{"compound": "zinc-blende ZnS", "space_group": "F-43m", "system": "interstitial W", "method": "DFT (r2SCAN)", "distance from the W atom to its nearest neighbour, S (charge +3) [Å]": 2.59, "distance from the W atom to its nearest neighbour, Zn (charge +2) [Å]": 2.54, "distance from the W atom to its nearest neighbour, Zn (charge +1) [Å]": 2.52, "distance from the W atom to its nearest neighbour, Zn (charge 0) [Å]": 2.51, "distance from the W atom to its nearest neighbour, S (charge -1) [Å]": 2.41}